Computed values

BiTlAu₂Cl₆ (#148) | DFT (PBEsol) | formation energy -0.57 eV per atom
ZrMg₂O₄ (#55) | DFT (r2SCAN) | volume 11.5 Å³ per atom
AgZn₃Ba₄Ge₄ (#121) | PET-OMat-S (machine-learned potential) | formation energy -0.44 eV per atom
Ti3S3Se2Te (Cm) | optB88-vdW | density of states within about 0.4 eV of the Fermi level 0.391 states/eV per atom
Ca₂SrAs₂ (#164), +1.2% biaxial strain in the (0001) plane | DFT (r2SCAN) (remark: without LO-TO splitting) | highest zone-center phonon 212 cm⁻¹
Ga₂In₂PSb₃ (#156), +1.6% uniaxial strain along [0001], other dimensions held | DFT (r2SCAN) | lowest optical phonon at the zone centre (negative if imaginary) 30.64 cm⁻¹
ordered Cs₀.₂K₀.₈Cl (#71), on the lattice of CsRb4Cl5 | hybrid DFT (HSE06) | theoretical band gap 5.91 eV
titanium monoboride (#63) | RPA@r2SCAN | formation energy -0.84 eV per atom; vs lab value: TiB (Pnma): formation enthalpy = -160.25 kJ/mol (298 K)
Ru₄NiCo₃ (#229) | mBEEF (remark: doubtful) | volume 12.3 Å³ per atom
Cu₃KSSe (#156) | hybrid DFT (HSE06) | electron effective mass 0.47 electron masses
SnCd2Zn3Te6 (P3m1) | rVV10 | volume 34.5 Å³ per atom
MoMgN₂ (#194), +1.6% biaxial strain in the (11-20) plane | DFT (r2SCAN) | lowest optical phonon at the zone centre (negative if imaginary) 114.3 cm⁻¹ | mean lattice thermal conductivity at 300 K 44.10 W/(m K) | lattice thermal conductivity across the c axis at 300 K 54.39 W/(m K) | lattice thermal conductivity along the c axis at 300 K 23.52 W/(m K) | mean lattice thermal conductivity at 300 K with a single isotope of each element 51.97 W/(m K)